Simulation summary

1. Pd$_{7}$ZnSb$_{2}$As$_{2}$ (C2/m, #12), substitutional In impurity at the Zn site, 1 out of 4: HSE12s average DOS within approximately ±0.4 eV of the Fermi level 0.324 states/eV per atom
2. TaPt$_{2}$S$_{2}$Se$_{4}$ (P3m1, #156): rVV10 average DOS within approximately ±0.4 eV of the Fermi level 0.307 states/eV per atom
3. ZrTi$_{4}$VN$_{6}$ (P1, #1), neutral missing N atom (next to 5 Ti and 1 V), calculated in a cell of 36 atoms: HSE average DOS within approximately ±0.4 eV of the Fermi level 0.312 states/eV per atom
4. AuAg2S2 (I4/mmm): r²SCAN average DOS within approximately ±0.4 eV of the Fermi level 0.218 states/eV per atom
5. WAl$_{5}$ (P6$_{3}$22, #182): MS0 average DOS within approximately ±0.4 eV of the Fermi level 0.181 states/eV per atom
6. Y$_{2}$Sc$_{2}$CdIn$_{11}$ (Cm, #8), dopants close together: r²SCAN average DOS within approximately ±0.4 eV of the Fermi level 0.399 states/eV per atom
7. Cu3Au-type Pt$_{3}$Sn: HSE03 average DOS within approximately ±0.4 eV of the Fermi level 0.265 states/eV per atom
8. Y5Ge3 (P63/mcm), neutral Y interstitial, 32-atom cell: GGA-PBEsol average DOS within approximately ±0.4 eV of the Fermi level 0.776 states/eV per atom
9. CaPdIn (P31m, #157), neutral N interstitial, calculated in a cell of 27 atoms: GGA-PBEsol average DOS within approximately ±0.4 eV of the Fermi level 0.462 states/eV per atom
10. TaSi$_{2}$ (P3$_{2}$12, #153), substitutional Ir impurity at the Si site, 1 out of 18: r²SCAN average DOS within approximately ±0.4 eV of the Fermi level 0.329 states/eV per atom
11. Cs$_{3}$Bi$_{2}$ (C2/c, #15): GGA-PBEsol average DOS within approximately ±0.4 eV of the Fermi level 0.862 states/eV per atom
12. La$_{2}$Pt$_{4}$AlGe$_{3}$ (P$\bar{4}$m2, #115), neutral Pt on the Ge site (4-fold site), calculated in a cell of 30 atoms: HSE average DOS within approximately ±0.4 eV of the Fermi level 0.448 states/eV per atom
13. ScRhCoSi$_{2}$ (I$\bar{4}$m2, #119): MS-B86bl average DOS within approximately ±0.4 eV of the Fermi level 0.415 states/eV per atom
14. ZrPtPd$_{2}$ (P4/mmm, #123), substitutional Na impurity at the Zr site, 1 out of 8: GGA-PBEsol (remark: doubtful: the average over energy may be far from the value at the Fermi level itself, and can even change the other way) average DOS within approximately ±0.4 eV of the Fermi level 0.335 states/eV per atom
15. Zr$_{3}$Nb$_{4}$N$_{7}$ (Cm, #8): HSE average DOS within approximately ±0.4 eV of the Fermi level 0.220 states/eV per atom
16. LaSc2Ga2 (I4/mmm), neutral La vacancy, 25-atom cell: GGA-PBEsol average DOS within approximately ±0.4 eV of the Fermi level 1.140 states/eV per atom
17. Sr$_{2}$CuO$_{2}$Cl$_{2}$ (I4/mmm, #139), substitutional I impurity at the Cl site, 1 out of 10: r2SCAN+SOC average DOS within approximately ±0.4 eV of the Fermi level 0.126 states/eV per atom
18. Ag$_{4}$SnBi (F$\bar{4}$3m, #216), neutral missing Sn atom, calculated in a cell of 24 atoms: r2SCAN+SOC average DOS within approximately ±0.4 eV of the Fermi level 0.342 states/eV per atom
19. Hf$_{4}$Ti$_{4}$C$_{5}$ (R3m, #160), substitutional Cl impurity at the C site (site 3 of 3), 1 out of 10: HISS average DOS within approximately ±0.4 eV of the Fermi level 0.300 states/eV per atom
20. double perovskite Sr$_{2}$IrCuO$_{6}$, substitutional Cd impurity at the Cu site, 1 out of 5: HSE (remark: not the ground state) average DOS within approximately ±0.4 eV of the Fermi level 0.001 states/eV per atom, M$_{tot}$ per cell 19 Bohr magnetons, largest local magnetic moment (spin contribution) 1.441 Bohr magnetons
21. Y$_{6}$GaSb$_{2}$ (P31m, #157), neutral Ga on the Sb site, calculated in a cell of 27 atoms: r²SCAN average DOS within approximately ±0.4 eV of the Fermi level 1.200 states/eV per atom
22. In$_{9}$Sn$_{2}$Bi (P4/mmm, #123), neutral C interstitial, calculated in a cell of 24 atoms: GGA-PBEsol average DOS within approximately ±0.4 eV of the Fermi level 0.495 states/eV per atom
23. CrRu$_{2}$ (Pnma, #62): r²SCAN average DOS within approximately ±0.4 eV of the Fermi level 0.828 states/eV per atom
24. Ba2Sr7 (P-3m1), neutral Ba interstitial, 36-atom cell: optPBE-vdW average DOS within approximately ±0.4 eV of the Fermi level 1.441 states/eV per atom